* α-cristobalite SiO2(101) slab with 4.9 single Si–OH groups per square nanometer of surface, reaction O-Si(OEt)3* + N2H4 → O-Si(OEt)2(NHNH2)* + EtOH (co-reactant's ligand exchange; following O-H* + Si(OEt)4 → O-Si(OEt)3* + EtOH; the grafted Si is bonded to one O of the surface), 1.63 nm² supercell: r2SCAN+rVV10 lower bound on the transition state's imaginary frequency 278 cm-1